Calculated properties

Crystal, Symmetry, Functional, Computed band gap [eV]
O₆RaThTi₂, P2₁, r2SCAN+U, 1.22